Computed values

Compound; Space group; Case; Method; Remark; Te's donor level below the conduction-band bottom, by HSE06 [eV]; Defect's deepest level by HSE06, from the nearer band edge [eV]
SrCaMg4N4; P-3m1; substitutional Te on the N site; a hydrogen-like model (on r²SCAN's band mass); a hydrogen-like estimate; 0.01; 0.01